α-cristobalite SiO2(101) with 4.9 single silanols per nm², reaction B-O-H* + Ti(OMe)4 → B-O-Ti(OMe)3* + MeOH (next cycle's ligand exchange; following O-H* + BCl3 → O-BCl2* + HCl and then O-BCl2* + H2O → O-BCl(OH)* + HCl and then O-BCl(OH)* + H2O → O-B(OH)2* + HCl; the grafted B is bonded to one O of the surface), 1.63 nm² cell; transition-state theory on HSE06-D3(BJ)//r²SCAN+rVV10 (remark: r2SCAN+rVV10 missed its lab check on barriers; the products lie above the transition state); log10 of the rate constant of crossing the barrier in s⁻¹ (from the adsorbed state, 100 °C): 5.7; log10 of the rate constant of crossing the barrier in s⁻¹ (from the adsorbed state, 200 °C): 7.1; log10 of the rate constant of crossing the barrier in s⁻¹ (from the adsorbed state, 300 °C): 8.1; log10 of the rate constant of crossing the barrier in s⁻¹ (from the adsorbed state, 400 °C): 8.7
β-Si3N4(0001) with 6.0 F and 6.0 NH per nm², etch step (*N)SiF3 + HF(g) + NH3(g) → *NH + NH3(g) + SiF4(g) (HF breaking the last Si-N back bond, with NH3 as the proton's relay; once the site has reacted with 2 HF), 1.50 nm² cell; transition-state theory on RPBE//r²SCAN+rVV10 (remark: r2SCAN+rVV10 missed its lab check on barriers; this method's largest rise lies between other states); log10 of the rate constant of crossing the barrier in s⁻¹ (from an intermediate, 25 °C): -2.5; log10 of the rate constant of crossing the barrier in s⁻¹ (from an intermediate, 250 °C): 4.1
Si(110), with one H on each top Si atom, etch step (*Si)SiF3 → *SiF + SiF2(g) (SiF2 leaving; once the site has reacted with 2 HF), 1.25 nm² cell; transition-state theory on rev-vdW-DF2//r²SCAN+rVV10 (remark: r2SCAN+rVV10 missed its lab check on barriers; a lower path may exist); log10 of the rate constant of crossing the barrier in s⁻¹ (25 °C): -11.6; log10 of the rate constant of crossing the barrier in s⁻¹ (250 °C): -0.8; log10 of the rate constant of crossing the barrier in s⁻¹ (600 °C): 5.0
otherwise H-saturated Ge(001)(2×1), reaction PH2* + H* → PH* + H2(g) (elimination from an adsorbed fragment; the group's H leaves with the other site's H) at the two atoms of one dimer (Ge-PH2 and Ge-H), 2.56 nm² supercell; transition-state theory on HSE06-D3(BJ)//r²SCAN+rVV10 (remark: not checked against measurements); log10 of the rate constant of crossing the barrier in s⁻¹ (300 °C): -4.2; log10 of the rate constant of crossing the barrier in s⁻¹ (400 °C): -1.5; log10 of the rate constant of crossing the barrier in s⁻¹ (500 °C): 0.6
otherwise hydrogen-covered (110) surface of silicon, reaction SnH3* + H* → SnH2* + H2(g) (elimination from an adsorbed fragment; the group's H leaves with the other site's H) at two bonded surface atoms (Ge-SnH3 and Ge-H), cell area 1.25 nm²; transition-state theory on HSE06-D3(BJ)//r²SCAN+rVV10 (remark: not checked against measurements); log10 of the rate constant of crossing the barrier in s⁻¹ (400 °C): 1.5; log10 of the rate constant of crossing the barrier in s⁻¹ (600 °C): 4.2; log10 of the rate constant of crossing the barrier in s⁻¹ (800 °C): 5.9; log10 of the rate constant of crossing the barrier in s⁻¹ (1000 °C): 7.0
otherwise bare β2(2×4)-reconstructed GaAs(001) surface, reaction AsHC(CH3)3* → AsH* + H* + CH2C(CH3)2(g) (β-hydride elimination; the group's β H atom goes to a surface Ga atom that is two bonds from its site) at a threefold atom at the trench's edge and the dimer atom that it bears (Ga-AsHC(CH3)3 and As-H), 2.55 nm² supercell; transition-state theory on HSE06-D3(BJ)//r²SCAN+rVV10 (remark: not checked against measurements; a lower path may exist; the reference surface relaxed to a lower form); log10 of the rate constant of crossing the barrier in s⁻¹ (400 °C): -6.9; log10 of the rate constant of crossing the barrier in s⁻¹ (550 °C): -3.2; log10 of the rate constant of crossing the barrier in s⁻¹ (700 °C): -0.6
hydroxylated m-HfO₂(1̄11) (2.3 terminal OH nm⁻², 2.3 bridging OH nm⁻²), reaction O-H* + O-Zr(NMe2)3* → (O)2Zr(NMe2)2* + HNMe2 (later ligand exchange; following O-H* + Zr(NMe2)4 → O-Zr(NMe2)3* + HNMe2; the grafted Zr is bonded to two O of the surface), 1.31 nm² supercell; transition-state theory on ωB97M-V//r²SCAN+rVV10 (remark: r2SCAN+rVV10 missed its lab check on barriers; the products lie above the transition state); log10 of the rate constant of crossing the barrier in s⁻¹ (100 °C): -5.6; log10 of the rate constant of crossing the barrier in s⁻¹ (200 °C): -1.8; log10 of the rate constant of crossing the barrier in s⁻¹ (300 °C): 0.6; log10 of the rate constant of crossing the barrier in s⁻¹ (400 °C): 2.3
hydroxylated α-Al₂O₃ (0001) with a bridging OH density of 15.3 nm⁻², reaction O-H* + Sn(tBu)(NMe2)3 → O-Sn(tBu)(NMe2)2* + HNMe2 (first ligand exchange), cell area 1.37 nm²; transition-state theory on rev-vdW-DF2//r²SCAN+rVV10 (remark: r2SCAN+rVV10 missed its lab check on barriers; a lower path may exist); log10 of the rate constant of crossing the barrier in s⁻¹ (from the adsorbed state, 100 °C): 2.0; log10 of the rate constant of crossing the barrier in s⁻¹ (from the adsorbed state, 200 °C): 4.2; log10 of the rate constant of crossing the barrier in s⁻¹ (from the adsorbed state, 300 °C): 5.6; log10 of the rate constant of crossing the barrier in s⁻¹ (from the adsorbed state, 400 °C): 6.6
HfF₄(100) slab, ligand transfer F* + AlCl(CH3)2 → Cl* + AlF(CH3)2, which hands Cl to a top Hf atom (originally bonded to 6 F; already with 1 Cl in place of as many F), 1.52 nm² supercell; transition-state theory on r²SCAN+rVV10 (remark: this method missed its lab check on barriers; a higher saddle may lie on the way; a lower path may exist; the products lie above the transition state; the saddle may be that of another motion); log10 of the rate constant of crossing the barrier in s⁻¹ (from the adsorbed state, 150 °C): 3.6; log10 of the rate constant of crossing the barrier in s⁻¹ (from the adsorbed state, 250 °C): 5.5; log10 of the rate constant of crossing the barrier in s⁻¹ (from the adsorbed state, 350 °C): 6.7